When monoclinic BiSb3 (P2/m) is calculated with r²SCAN, the cell volume per atom is 33.1 Å3/atom.

We ran r²SCAN+U on Cs2TiO3 (Cmce) and found that its cell volume per atom is 22.7 Å3/atom.

When orthorhombic SrLa2Se2S2 (I2_12_12_1) is calculated with HSE, the cell volume per atom is 25.7 Å3/atom.

When GaAl4As5 (I-4) is calculated with HSE, the cell volume per atom is 22.9 Å3/atom.

When rhombohedral CaLa3ZnAl5Th4Si6O10 (R3m) is calculated with r²SCAN, the cell volume per atom is 18.1 Å3/atom.

When LuNiSi3 (Cmmm) is calculated with r²SCAN, the cell volume per atom is 15.6 Å3/atom.

When cubic TmIrTe (F-43m) is calculated with r²SCAN+rVV10, the cell volume per atom is 22.2 Å3/atom.

When rhombohedral Fe2Al2SiTe2 (R-3m) is calculated with r²SCAN, the cell volume per atom is 20.6 Å3/atom.